First-principles data

Ta₂WMo₂ (Fmmm)
functional: r²SCAN
length of lattice vector a: 3.189 Å
b-axis length: 4.609 Å
c-axis length: 22.60 Å
calculated density: 14.75 g/cm3
mean nearest-neighbor separation: 2.729 Å
shortest interatomic distance: 2.701 Å

Ge₃N₄ (trigermanium tetranitride) (I4̄3d), N-site C, 6.25% C-doped
functional: GGA-PBEsol
net μ_spin per cell: 1 μ_B
largest local spin magnetic moment μ_spin: 0.398 μ_B